{"compound": "monoclinic bismuth diselenide (BiSe2)", "space_group": "C2/m, monoclinic", "method": "r2SCAN+rVV10", "formation energy [eV/atom]": -0.24}